[vdW-DF3-opt2] monoclinic HfTe5 (P21/m): density = 6.20 g/cm³, energy above competing phases = 33 meV/atom, states at Fermi level = 0.10 per eV per atom [observed: HfTe5 (Cmcm): density = 6.858 g/cm³ (X-ray lattice constants)]
[r²SCAN+rVV10] orthorhombic Tc4YSi (Cmcm): volume = 16.7 Å³ per atom